DFT results

a-InGaZnO4 cooled at a rate of 270 × 10¹² K/s, O atom (bonded to 2 In and 1 Ga; 3.12 Å from the defect) at an O vacancy (charge 0; the missing O was bonded to 2 In, 1 Ga and 1 Zn; nearest metals Zn at 1.8 Å, In at 1.9 Å, In at 2.7 Å, Ga at 3.3 Å and Ga at 3.5 Å) / HSE06 on r²SCAN geometries (remark: such values missed their lab check; a learned potential made the glass; includes a lasting rearrangement of the glass) / ¹⁷O quadrupole coupling C_Q (eQV_zz/h): 6.48 MHz
amorphous In-Ga-Zn oxide (In:Ga:Zn = 10:1:1), O atom (bonded to 4 In; 2.78 Å from the defect) at an O vacancy holding one H (charge +1; as H on metal; the missing O was bonded to 4 In; nearest metals In at 2.1 Å, In at 2.2 Å, In at 2.3 Å, In at 2.6 Å and In at 3.5 Å) / DFT-r2SCAN (remark: such values missed their lab check; a learned potential made the glass) / ¹⁷O quadrupole coupling C_Q (eQV_zz/h): 1.87 MHz / electric field gradient asymmetry parameter: 0.80
amorphous In-Ga-Zn-O (In:Ga:Zn = 5:1:6), O atom (bonded to 2 In and 2 Zn at 2.02 to 2.19 Å), defect-free, quenched sample 1 / HSE06 on r²SCAN geometries (remark: such values missed their lab check; a learned potential made the glass) / ¹⁷O quadrupole coupling C_Q (eQV_zz/h): 2.44 MHz
amorphous indium zinc oxide with an atomic In:Zn ratio of 1:1, O atom (bonded to 4 In; 3.62 Å from the defect) at interstitial H (charge -1; as a hydroxyl; nearest metals Zn at 2.0 Å, In at 2.4 Å, In at 2.7 Å, In at 2.7 Å and In at 3.0 Å) / LAK on r²SCAN geometries (remark: such values missed their lab check; a learned potential made the glass; metals trap two of the electrons, and in HSE06 such forms are almost never as stable as charge +1; the sign means little, as η is near 1) / ¹⁷O quadrupole coupling C_Q (eQV_zz/h): 2.55 MHz
amorphous In-Ga-Zn oxide (In:Ga:Zn = 4:2:3), O atom (bonded to 3 In and 1 Zn; 2.79 Å from the defect) at an O vacancy holding one H (charge -1; as H on metal; the missing O was bonded to 1 In, 1 Ga and 2 Zn; nearest metals In at 1.4 Å, In at 2.1 Å, In at 2.1 Å, Zn at 3.0 Å and Ga at 3.4 Å) / HSE06 on r²SCAN geometries (remark: such values missed their lab check; a learned potential made the glass; metals trap two of the electrons, and in HSE06 such forms are almost never as stable as charge +1) / ¹⁷O quadrupole coupling C_Q (eQV_zz/h): 4.04 MHz
amorphous In-Ga-Zn-O (In:Ga:Zn = 3:1:2), O atom (bonded to 2 In, 1 Ga and 1 Zn; 3.29 Å from the defect) at an O vacancy (charge 0; the missing O was bonded to 2 In and 1 Ga; nearest metals In at 1.7 Å, In at 2.3 Å, Ga at 2.4 Å, Ga at 3.1 Å and Zn at 3.5 Å) / DFT-r2SCAN (remark: such values missed their lab check; a learned potential made the glass; it may ionize in a larger cell; the sign means little, as η is near 1) / ¹⁷O quadrupole coupling C_Q (eQV_zz/h): -1.78 MHz / electric field gradient asymmetry parameter: 0.99
amorphous In-Ga-Zn-O (In:Ga:Zn = 1:3:2), O atom (bonded to 2 In, 1 Ga and 1 Zn; 3.29 Å from the defect) at an O vacancy holding one H (charge -1; as H on metal; the missing O was bonded to 2 In, 1 Ga and 1 Zn; nearest metals Ga at 1.8 Å, In at 1.9 Å, Zn at 2.6 Å, In at 3.0 Å and Ga at 3.6 Å) / LAK on r²SCAN geometries (remark: such values missed their lab check; a learned potential made the glass; it may ionize in a larger cell; metals trap two of the electrons, and in HSE06 such forms are almost never as stable as charge +1) / ¹⁷O quadrupole coupling C_Q (eQV_zz/h): -2.95 MHz
amorphous In-Ga-Zn-O (In:Ga:Zn = 2:1:1), O atom (bonded to 2 In and 2 Zn; 3.80 Å from the defect) at an O vacancy (charge 0; the missing O was bonded to 4 In; nearest metals In at 1.7 Å, In at 1.9 Å, In at 2.4 Å, In at 2.7 Å and In at 3.6 Å) / DFT-r2SCAN (remark: such values missed their lab check; a learned potential made the glass) / ¹⁷O quadrupole coupling C_Q (eQV_zz/h): -2.78 MHz / electric field gradient asymmetry parameter: 0.37
amorphous In-Ga-Zn oxide (In:Ga:Zn = 2:2:1), O atom (bonded to 1 In, 1 Ga and 1 Zn at 1.84 to 2.17 Å), defect-free, quenched sample 3 / LAK on r²SCAN geometries (remark: such values missed their lab check; a learned potential made the glass; the sign means little, as η is near 1) / ¹⁷O quadrupole coupling C_Q (eQV_zz/h): 3.45 MHz
amorphous Ga-Zn oxide (Ga:Zn = 2:1), O atom (bonded to 1 Ga and 2 Zn; 3.40 Å from the defect) at an O vacancy holding one H (charge -1; as H on metal; the missing O was bonded to 3 Ga; nearest metals Ga at 1.4 Å, Ga at 1.6 Å, Ga at 2.2 Å, Ga at 3.4 Å and Zn at 3.4 Å) / DFT-r2SCAN (remark: such values missed their lab check; a learned potential made the glass; metals trap two of the electrons, and in HSE06 such forms are almost never as stable as charge +1) / ¹⁷O quadrupole coupling C_Q (eQV_zz/h): -3.92 MHz / electric field gradient asymmetry parameter: 0.80
amorphous In-Ga-Zn-O (In:Ga:Zn = 1:2:1), O atom (bonded to 2 Ga; to 3 Ga without the defect; 3.10 Å from the defect) at an O vacancy (charge +2; the missing O was bonded to 2 Ga and 1 Zn; nearest metals Zn at 2.1 Å, Ga at 2.7 Å, Ga at 2.9 Å, Ga at 3.3 Å and Ga at 3.3 Å) / DFT-r2SCAN (remark: such values missed their lab check; a learned potential made the glass; includes a lasting rearrangement of the glass) / ¹⁷O quadrupole coupling C_Q (eQV_zz/h): -4.48 MHz / electric field gradient asymmetry parameter: 0.81